Simulation summary

Q: What does r2SCAN+rVV10 give for Ag4Al3 (space group R-3m)?
A: The calculated band gap is 0.0 eV.

Task: estimate the DFT (r2SCAN) result for a neutral La vacancy (V_La) in tetragonal Pd4La2Sb3As (space group P-4m2) (30-atom cell).
Answer: average outward movement of the atoms coordinating the defect site 0.008 Å and greatest distance moved by any host atom 0.129 Å

Q: What does N12-SX give for a sheet of RhPoAt (space group C2/m) (1 layer)?
A: The E_vac − E_VBM is 4.7 eV.

Q: What does DFT (r2SCAN) give for a Zn atom occupying an Al lattice site (Zn_Al) (12-fold site) in tetragonal Al5CoY (space group P4/mmm) (1 in 20)?
A: The lattice constant a is 4.177 Å, the cell length c is 6.826 Å, the average nearest-neighbor distance at the 12-coordinate dopant site is 2.971 Å and the volume change per atom is -0.299 %.

Q: What does DFT-LDA give for a two-dimensional structure of hexagonal AlB2N3 (space group P63/mcm) (1 layer) (remark: doubtful: it includes the strain energy of another functional's geometry)?
A: The E_form is -1.3 eV per atom.

Q: What does DFT (PBEsol) give for a neutral Ag antisite on the As site (Ag_As) (next to 4 Ag and 4 Ce) in tetragonal AgCeAs2 (space group P4/nmm) (32-atom cell, from the pure elements)?
A: The energy of formation is 2.5 eV.

Task: estimate the SCAN+rVV10 result for a trigonal Ag2Pt7(0001) slab (space group P-31m) (20.7 Å film).
Answer: calculated band gap 0.0 eV

Task: estimate the hybrid DFT (HSE06) result for hexagonal Ni3Mn (space group P63/mmc) (remark: doubtful: it includes the strain energy of another functional's geometry).
Answer: E_form -0.2 eV per atom

Q: What does DFT (PBEsol) give for a neutral O self-interstitial (O_i) in rhombohedral CuCoLa2O6 (space group R-3) (40-atom cell, from the pure elements)?
A: The energy of formation is 1.7 eV.

Task: estimate the DFT (PBEsol) result for a rhombohedral BiKSe2(11-20) slab (space group R3m) (8.4 Å film).
Answer: conduction band minimum below the vacuum level 2.8 eV

Q: What does DFT (r2SCAN) give for a Ta atom occupying a Mg lattice site (Ta_Mg) in NaCl-type magnesium selenide (1 in 27)?
A: The energy of substitution is 3.7 eV.

Q: What does mBEEF give for a neutral Cr vacancy (V_Cr) in trigonal CrW2Se4Te2 (space group P3m1) (36-atom cell) (remark: doubtful: the moment doesn't fit the electron count, so bands are partly filled on this k-mesh)?
A: The total magnetization of the cell is 7.366 μB and the highest spin magnetic moment among all atomic sites is 2.978 μB.